DFT results

C12H13N3O6 (No. 4)
functional: r2SCAN+rVV10
electron effective mass along b: 7.0 m_0
electron effective mass along a: 20 m_0

Cl5 Rh1 Sr5 (No. 12)
functional: r2SCAN+rVV10
effective mass of electrons at an angle of 24° to the normal of the ab plane: 2.0 m_0
electron effective mass along b: 3.0 m_0
electron effective mass m_e* at 3° to [10−1]: 3.1 m_0

Cr2O3 (R-3c)
functional: r2SCAN+U
effective mass of conduction electrons within the a–b plane: 2.8 m_0
effective mass of electrons along the crystallographic c axis: 3.1 m_0

Cs3Ho3US8 (R-3m)
functional: r2SCAN+rVV10
effective mass of conduction electrons within the a–b plane: 3.2 m_0

Cs2VF6 (Cmcm)
functional: r2SCAN+U
electron effective mass along a: 30 m_0

Cl8 Li2 Os1 Sr1 (No. 2)
functional: r2SCAN+rVV10
electron effective mass m_e* at 6° to [110]: 20 m_0

Ba1 Hg1 Sb2 Sr1 (No. 36)
functional: r2SCAN+rVV10
electron effective mass along b: 0.16 m_0
effective mass of electrons along the crystallographic c axis: 0.16 m_0
electron effective mass along a: 0.20 m_0

Cl9 Na2 Nb3 (No. 12)
functional: r2SCAN
effective mass of electrons at an angle of 3° to the crystallographic a axis: 6.4 m_0
electron effective mass along b: 11 m_0
effective mass of electrons at an angle of 3° to the normal of the ab plane: 12 m_0